First-principles data

Task: estimate the GGA-PBE result for GeScInTe4 (space group No. 66).
Answer: formation energy -0.5 eV per atom

Q: What does GGA-PBE give for NaLi6Sc intermetallic (space group No. 166) (remark: doubtful: it includes the strain energy of another functional's geometry)?
A: The formation energy is 0.1 eV per atom.